Calculated properties

InGaZnO4 (amorphous, low density, 5.53 g/cm³), O atom (bonded to 1 In and 2 Ga; 3.82 Å from the defect) at interstitial H (charge -1; as H on metal; nearest metals In at 1.9 Å, In at 2.0 Å, In at 3.6 Å, In at 3.7 Å and In at 3.7 Å) / LAK on r²SCAN geometries (remark: such values missed their lab check; a learned potential made the glass; usually not the lowest form at this charge) / ¹⁷O quadrupole coupling C_Q (eQV_zz/h) 4.97 MHz